Crystal	Space group	System	Theory	Remark	Formation energy E_f [eV]
MgY2Sn9 intermetallic	P4/mmm	neutral missing Y atom (VY), 24-atom supercell, referenced to the pure elements	HSE	doubtful: it includes the strain energy of another functional's geometry	2.24